Computed values

compound & space group & method & result \\
\hline
Cu5Zn2Ge & I4/mmm & revTPSS & density 8.90 g/cm³; states at Fermi level 0.26 per eV per atom \\
Mg3ZnTe4 & P-43m & DD-r²SCANH with spin-orbit coupling & calculated band gap 3.12 eV \\
NiSeO4 & Cmcm & Boltzmann equation in r²SCAN+U & share of the lattice thermal conductivity that is tunnelling between modes at 300 K by the Boltzmann equation in r2SCAN+U 2.26 %; mean width of the phonons, as a share of their frequency, at 300 K by the Boltzmann equation in r2SCAN+U 1.64 % \\
V2P & Pnma & LDA & reflectance at 58.4 nm by TDDFT 34.5 %; reflectance at 30.4 nm by TDDFT 0.54 %; depth of absorption at 58.4 nm by TDDFT 9.7 nm; depth of absorption at 30.4 nm by TDDFT 16.9 nm \\
Na2Zn2O3(11-3) surface & P21/c & r2SCAN & surface energy 0.75 J/m2 \\
Fe4Ga & I4/m & r2SCAN & net magnetic moment 2.08 μB/atom \\
LaLu(PO4)2(310) surface & I-4m2 & r2SCAN & surface energy 0.81 J/m2 \\
HoCoSi2 & Cmcm & r²SCAN, from the Fermi surface & mean plasma frequency 4.73 eV \\